BaPt2As (space group I-42d) by DFT (LDA) → cell volume per atom 26.3 Å³/atom
Ba2LuAuO6 (space group Fm-3m) by HISS → computed direct band gap 3.986 eV
AuCu3In2 (space group Amm2) by r²SCAN+SOC → DOS within ~0.2 eV of EF 0.218 states/eV per atom
NaTlS3 (space group Cm) by PET-MAD-S 1.6 (machine-learned potential) → cell volume per atom 26.3 Å³/atom
CaPbC4N4S4 (space group C2) by SevenNet-l3i5 (machine-learned potential) → polycrystalline shear modulus in the Voigt-Reuss-Hill approximation 9.59 GPa, E_Hill 25.33 GPa, Poisson's ratio (Voigt–Reuss–Hill average) 0.321, aggregate compressional wave velocity VP 3.487 km/s, polycrystalline transverse sound velocity 1.790 km/s, θD from elastic constants 223.6 K
Cu3Zn (space group P-6m2) by optB86b-vdW → cell volume per atom 12.2 Å³/atom
TiWVC3 (space group P3m1), -0.5% biaxial strain parallel to (10-10) by PET-OMAD-S (machine-learned potential) → cell volume per atom 9.6 Å³/atom
CsRbNaP (space group P63mc) by DFT-PBEsol → cell volume per atom 35.2 Å³/atom
KTlInTaSe4 (space group I222) by DFT-PBEsol → average ε∞ 7.568, polarization-averaged long-wavelength refractive index 2.751
LaCuP (space group I41md) by DFT-PBEsol → DOS within ~0.2 eV of EF 0.648 states/eV per atom, polycrystalline shear modulus in the Voigt-Reuss-Hill approximation 66.89 GPa, E_Hill 165.4 GPa, c11 174.3 GPa, c12 69.47 GPa, c13 61.09 GPa
Rb2MnCl5Br (space group I4mm) by hybrid DFT (HSE06) (remark: without LO-TO splitting) → highest Γ-point phonon frequency 352 cm^-1
K3AuSeS (space group R3c) by hybrid DFT (HSE06) → computed energy band gap 3.27 eV